First-principles data

crystal & system & functional & remark & distance from Si to its nearest bonded Ti neighbour [Å] & max. Si-Ti bond distance [Å] & length of the Si–Si bond [Å] & silicon–zirconium bond distance to the adsorbate [Å] \\
\hline
clean (001) face of TiSi₂ in the C54 structure & surface Si atom (bonded to 4 Ti and Si, and to Zr of the adsorbate; 0.1 Å below the adsorbate-free surface's top heavy atom) beside intact adsorbed ZrCp(NMe2)3, coverage 0.64 per nm² & r2SCAN+rVV10 & the thin slab distorts; the surface is metastable, as it has a lower form; at best metastable, as a reacted form is lower & 2.50 & 2.69 & 2.50 & 2.78 \\